First-principles data

| Compound | System | Method | Remark | p-projected spin magnetization within the atom's PAW sphere [electrons] |
|---|---|---|---|---|
| beta-Si₃N₄ | Sn_Si, charge -1, spin 1/2, about Cs symmetry, nucleus: N with 2 Si at 1.68 Å and 1 Sn at 2.03 Å, 2.03 Å from the atom with the most spin | HSE06 | this charge is never the stable one | 0.108 |